Computed values

r2SCAN + harmonic transition-state theory gives an intact In–O bond close to the interface between amorphous SiO2 and the amorphous InGaZnO4 beneath it (model 2) (0.4 Å into the amorphous SiO2 from interface 1, total charge 0, reaction: among the atoms of In-O + H2, a step that breaks H-H and forms In-H and O-H) (remark: one path at one site in one model; a more direct path may be much lower; only H's modes are counted; no tunnelling; not checked against measurements) a forward H/D kinetic isotope effect at 125 °C of 2.2, a forward H/D kinetic isotope effect at 400 °C of 2.1, a k_r,H/k_r,D at 125 °C of 4.0 and a k_r,H/k_r,D at 400 °C of 2.5.

r2SCAN predicts that a Ga atom (bonded to 5 O; 3.91 Å from the defect) at an O vacancy holding one H (charge +1; as H on metal; the missing O was bonded to 3 In and 1 Zn; nearest metals In at 1.9 Å, In at 2.5 Å, In at 2.5 Å, Zn at 2.6 Å and In at 3.3 Å) in In-Ga-Zn oxide (amorphous, 5:1:3 metal atomic ratio) (remark: not checked against measurements; a learned potential made the glass; includes a lasting rearrangement of the glass; without the cell's charged background, about 0.2 eV higher per unit of positive charge; with the core hole its sign may differ) has an initial-state ΔBE(Ga 1s) vs. the Ga mean in the defect-free film of 0.08 eV and an initial-state contribution to the Ga 1s binding energy shift, referenced to the same atom with no defect present of 0.01 eV.

HSE06 on r2SCAN geometries predicts that a Ga atom (bonded to 4 O; 3.71 Å from the defect) at interstitial H (charge +1; as a hydroxyl; nearest metals Zn at 2.3 Å, Zn at 2.4 Å, In at 2.5 Å, Ga at 2.7 Å and Ga at 3.4 Å) in InGaZnO4 in a low-density amorphous state at 5.53 g/cm³ (remark: such values missed their lab check; a learned potential made the glass) has a quadrupole interaction constant C_Q of the ⁷¹Ga nucleus of 13.3 MHz.

CCSD(T)//ωB97X-D3(BJ) gives the gas-phase ion-pair dissociation e⁻ + SiOF(OH) → SiO(OH)⁺ + F⁻ + e⁻ (remark: not checked against measurements) a thermodynamic threshold (T = 0 K) of 12.10 eV.

rev-vdW-DF2 gives MoCl4* → MoCl3* + Cl* on Mo(110) already carrying 10.7 × 10¹⁴ O adatoms/cm² (1.12 nm² cell) (remark: the layer has a lower arrangement that the search missed) a d_TS(Mo-Cl), breaking bond of 2.60 angstrom, a magnitude of the imaginary frequency at the transition state in the rigid-slab approximation of 38 cm^-1, a Bader charge on the adsorbate in the transition state (net) of -0.67 e and a zero-point energy correction to the forward activation energy of -0.01 eV.

optB88-vdW//rev-vdW-DF2 gives SiH2SiH2* → 2 SiH2* on Si-terminated NiSi2(111) (remark: not checked against measurements) a reaction energy for separately adsorbed reactants and products of 0.50 eV.

ωB97M-V//r2SCAN+rVV10 predicts that HfCl4/m-ZrO2(-111), hydroxylated (terminal OH: 2.3 nm⁻², bridging OH: 2.3 nm⁻², H2O: 2.3 nm⁻²) (coverage 0.75 per nm², intact) (remark: not checked against measurements; a bond of the surface opens) has an adsorption energy E_ads (negative = exothermic) of -3.12 eV.

r2SCAN + T-matrix and Boltzmann transport gives a carbon-on-nitrogen substitution in wurtzite AlN (neutral, 1 unpaired electron, 1e20 defects/cm³, averaged over directions) (remark: this method missed its lab check; leaves out scattering by the defect's spin or reorientation) a lattice thermal conductivity (T = 300 K, boundary mean free path Λ_b = 20 nm) of 30.0 W/(m K), a lattice thermal conductivity (T = 300 K, boundary mean free path Λ_b = 100 nm) of 62.5 W/(m K) and a lattice thermal conductivity (T = 300 K, boundary mean free path Λ_b = 1000 nm) of 92.6 W/(m K).

r2SCAN with HSE06 band edges predicts that a sulfur-on-oxygen substitution in B-Nb2O5 (C2/c, monoclinic) (on the 8f site with 2 Nb neighbours at a mean 1.94 Å) (remark: an unsure finite-size correction; the host's gap is unsure) has a transition level ε(6+/4+) measured from the VBM of 2.39 eV and a transition level ε(6+/4+) measured down from the CBM of 1.67 eV.

r2SCAN on r2SCAN+rVV10 geometries gives a surface Hf atom (bonded to 6 O, and to C of the adsorbate; 1.4 Å below the adsorbate-free surface's top heavy atom) beside intact adsorbed Ru(EtCp)2 on bare monoclinic HfO2(-111) (coverage 0.76 per nm²) a Bader effective charge of hafnium in the ground state of 2.62 e and a Bader charge on Hf in the core-hole state, including the charge of the hole of 2.72 e.

r2SCAN on HSE06 geometries gives a manganese-on-silicon substitution in beta-Si3N4 (charge -2, spin 5/2, about Cs symmetry, nucleus: Si with 4 N at 1.64 to 1.75 Å, 3.1 Å from the atom with the most spin) a net unpaired spin inside the atomic Voronoi polyhedron of 0.015 electrons.

r2SCAN+rVV10 predicts that EtSH adsorbed on hydroxylated wurtzite ZnO(0001), with 5.6 bridging OH per nm² (coverage 0.92 per nm², intact) (remark: not checked against measurements; the slab has an unscreened polarization field; at best metastable, as a reacted form is lower in r2SCAN+rVV10; a bond of the surface opens) has an adsorption energy E_ads (negative = exothermic) of -0.70 eV.